Simulation summary

crystal; space group; functional; result
Mg15Ga; P-6m2; DFT (r2SCAN); "Ga 4s projected DOS at the Fermi level (states/eV per Ga atom) 0.072; Ga 4p projected DOS at the Fermi level (states/eV per Ga atom) 0.52"
CaSc2Zn3; P4/mmm; DFT (r2SCAN); "Ca 3d projected DOS at the Fermi level (states/eV per Ca atom) 0.54; Sc 3d projected DOS at the Fermi level (states/eV per Sc atom) 1.09; Zn 3d projected DOS at the Fermi level (states/eV per Zn atom) 0.013"
tetragonal Ag9Au2Zn; No. 123; DFT (r2SCAN); "Ag 4d projected DOS at the Fermi level (states/eV per Ag atom) 0.041; Au 5d projected DOS at the Fermi level (states/eV per Au atom) 0.058; Zn 3d projected DOS at the Fermi level (states/eV per Zn atom) 0.005"
Ir2AuIn4; R-3m; DFT (r2SCAN); "Ir 5d projected DOS at the Fermi level (states/eV per Ir atom) 0.52; Au 5d projected DOS at the Fermi level (states/eV per Au atom) 0.067; In 5s projected DOS at the Fermi level (states/eV per In atom) 0.067; In 5p projected DOS at the Fermi level (states/eV per In atom) 0.37"
orthorhombic La6CuGa5; No. 65; DFT (r2SCAN); "La 5d projected DOS at the Fermi level (states/eV per La atom) 0.98; La 4f projected DOS at the Fermi level (states/eV per La atom) 0.11; Cu 3d projected DOS at the Fermi level (states/eV per Cu atom) 0.27; Ga 4s projected DOS at the Fermi level (states/eV per Ga atom) 0.035; Ga 4p projected DOS at the Fermi level (states/eV per Ga atom) 0.60"
orthorhombic Y4PdGe3; No. 25; DFT (r2SCAN); "Y 4d projected DOS at the Fermi level (states/eV per Y atom) 0.81; Pd 4d projected DOS at the Fermi level (states/eV per Pd atom) 0.15; Ge 4s projected DOS at the Fermi level (states/eV per Ge atom) 0.010; Ge 4p projected DOS at the Fermi level (states/eV per Ge atom) 0.40"
monoclinic AgSn3Te4; No. 13; r²SCAN+rVV10; "Ag 4d projected DOS at the Fermi level (states/eV per Ag atom) 0.13; Sn 5s projected DOS at the Fermi level (states/eV per Sn atom) 0.23; Sn 5p projected DOS at the Fermi level (states/eV per Sn atom) 0.14; Te 5s projected DOS at the Fermi level (states/eV per Te atom) 0.015; Te 5p projected DOS at the Fermi level (states/eV per Te atom) 0.50"
cubic V6FePt; No. 200; DFT (r2SCAN); "V 3d projected DOS at the Fermi level (states/eV per V atom) 0.68; Fe 3d projected DOS at the Fermi level (states/eV per Fe atom) 0.47; Pt 5d projected DOS at the Fermi level (states/eV per Pt atom) 0.16"
TiTa2Be9; R-3m; DFT (r2SCAN); "Ti 3d projected DOS at the Fermi level (states/eV per Ti atom) 1.10; Ta 5d projected DOS at the Fermi level (states/eV per Ta atom) 0.71"
hexagonal Ba4RhAuZn2; No. 187; r²SCAN+rVV10; "Ba 5d projected DOS at the Fermi level (states/eV per Ba atom) 0.68; Rh 4d projected DOS at the Fermi level (states/eV per Rh atom) 0.38; Au 5d projected DOS at the Fermi level (states/eV per Au atom) 0.035; Zn 3d projected DOS at the Fermi level (states/eV per Zn atom) 0.005"
tetragonal HfCoIn5; No. 123; DFT (r2SCAN); "Hf 5d projected DOS at the Fermi level (states/eV per Hf atom) 0.72; Co 3d projected DOS at the Fermi level (states/eV per Co atom) 0.79; In 5s projected DOS at the Fermi level (states/eV per In atom) 0.055; In 5p projected DOS at the Fermi level (states/eV per In atom) 0.17"
orthorhombic LaNiRhIn; No. 51; DFT (r2SCAN); "La 5d projected DOS at the Fermi level (states/eV per La atom) 0.50; La 4f projected DOS at the Fermi level (states/eV per La atom) 0.079; Ni 3d projected DOS at the Fermi level (states/eV per Ni atom) 0.57; Rh 4d projected DOS at the Fermi level (states/eV per Rh atom) 0.70; In 5s projected DOS at the Fermi level (states/eV per In atom) 0.065; In 5p projected DOS at the Fermi level (states/eV per In atom) 0.45"
tetragonal Ti12Zn3Ga; No. 123; DFT (r2SCAN); "Ti 3d projected DOS at the Fermi level (states/eV per Ti atom) 1.00; Zn 3d projected DOS at the Fermi level (states/eV per Zn atom) 0.020; Ga 4s projected DOS at the Fermi level (states/eV per Ga atom) 0.006; Ga 4p projected DOS at the Fermi level (states/eV per Ga atom) 0.084"
tetragonal ZnGa2Al9; No. 123; DFT (r2SCAN); "Zn 3d projected DOS at the Fermi level (states/eV per Zn atom) 0.018; Ga 4s projected DOS at the Fermi level (states/eV per Ga atom) 0.10; Ga 4p projected DOS at the Fermi level (states/eV per Ga atom) 0.23; Al 3p projected DOS at the Fermi level (states/eV per Al atom) 0.23"
tetragonal LaGa2Al6; No. 123; DFT (r2SCAN); "La 5d projected DOS at the Fermi level (states/eV per La atom) 0.88; La 4f projected DOS at the Fermi level (states/eV per La atom) 0.11; Ga 4s projected DOS at the Fermi level (states/eV per Ga atom) 0.033; Ga 4p projected DOS at the Fermi level (states/eV per Ga atom) 0.28; Al 3p projected DOS at the Fermi level (states/eV per Al atom) 0.26"
orthorhombic YNi4Ge; No. 65; DFT (r2SCAN); "Y 4d projected DOS at the Fermi level (states/eV per Y atom) 0.46; Ni 3d projected DOS at the Fermi level (states/eV per Ni atom) 0.62; Ge 4s projected DOS at the Fermi level (states/eV per Ge atom) 0.049; Ge 4p projected DOS at the Fermi level (states/eV per Ge atom) 0.37"